First-principles data

According to the Bethe-Salpeter equation (on r²SCAN's bands), Sr3CdBr8 (R-3m) (gap: HSE06) has a lowest singlet exciton binding energy from the Bethe–Salpeter equation of 0.584 eV, a splitting between the lowest singlet and the first non-dark singlet of 0.000 meV and a singlet–triplet energy gap ΔE_ST of 307.0 meV.

At the the Bethe-Salpeter equation (on r²SCAN's bands) level, RaSrI4 (P21) shows a lowest singlet exciton binding energy from the Bethe–Salpeter equation of 0.552 eV.